First-principles data

W2NbCN2 in Imm2, orthorhombic was studied in DFT-PBEsol, where its lowest Γ-point phonon frequency excluding acoustic modes (imaginary reported as negative) equals 97.77 cm^-1, its λ equals 0.428 and its electron mean free path (EMFP) at room temperature equals 6.217 nm.

Ti2Li in I4/mmm (on the lattice of Ti2Ag) was studied in HISS, where its lowest Γ-point phonon frequency excluding acoustic modes (imaginary reported as negative) equals 257.9 cm^-1.

Within DFT-r2SCAN, Sn2Si2CGe3 in Amm2, orthorhombic (remark: without LO-TO splitting) is found to have a highest phonon wavenumber at q = 0 (without LO–TO splitting) of 525 cm^-1.

HfZrNi4Cu6 in Immm was studied in DFT-PBEsol, where its electronic DOS in a window of about ±0.4 eV centered on the Fermi energy equals 0.583 states/eV per atom, its shear modulus (VRH average) equals 77.65 GPa, its VRH Young's modulus equals 203.5 GPa, its highest zone-center phonon frequency of the computed cell equals 374.1 cm^-1, its mixing enthalpy with respect to P6/mmm ZrNi2Cu3 and P6/mmm HfNi2Cu3 equals 0.218 meV/atom and its VRH Poisson's ratio equals 0.310.

Within HISS, stannite Cu2ZnGeTe4 (uniaxial [100] strain of +1.5%, laterally clamped) is found to have a calculated direct band gap of 0.877 eV, a strain-induced change in total energy of 1.459 meV/atom and a uniaxial stress (+ tensile, − compressive) of 1.170 GPa.

LaSnSbO6 in P312, trigonal was studied in DFT-HSE06, where its calculated direct band gap equals 5.178 eV.

Within r²SCAN+D3(BJ)-ATM, 2H-gallium phosphide ((10-10) in-plane biaxial strain of -0.75%) is found to have a strain-induced change in total energy of 1.432 meV/atom and a mean in-plane stress σ∥ (positive = tensile) of -1.541 GPa.

CaAg3Au2 in Imm2, orthorhombic was studied in DFT-HSE06, where its calculated Eg equals 0.0 eV.

Within DFT-PBEsol, Li2RuZnC6N6 in Fm-3m, cubic is found to have an electron band mass of 0.85 m0.

Cu2ZnSiSe2Te2 in Fmm2, orthorhombic (uniaxial strain ∥ [001]: -1%) was studied in DFT-HSE06, where its calculated Eg equals 1.0 eV.

BaBiAsB2O7 in R3, rhombohedral was studied in DFT (LDA), where its electron band mass equals 0.71 m0.

Within DFT (LDA), La2NiGaC in P4/mmm, tetragonal (remark: doubtful: it includes the strain energy of another functional's geometry) is found to have a formation energy of -0.3 eV per atom.

Within DFT-r2SCAN, ScGa4AlN6 in P3m1, trigonal is found to have a static relative permittivity of 10.

Ga3SbNAs3 in Amm2, orthorhombic (cell parameters taken from Ga3AlNAs3) was studied in DFT-PBEsol (remark: without LO-TO splitting), where its highest phonon wavenumber at q = 0 (without LO–TO splitting) equals 527 cm^-1.

Cu2CdGeTe4 in I-42m, tetragonal (uniaxial strain ∥ [001]: -0.8%) was studied in PET-OMat-S+D3(BJ) (machine-learned potential), where its atomic volume equals 28 Å^3/atom.

Within DFT-PBEsol, PdCu4Bi in F-43m, cubic (cell parameters taken from PdCu4Sb) is found to have a lowest Γ-point phonon frequency excluding acoustic modes (imaginary reported as negative) of 71.74 cm^-1.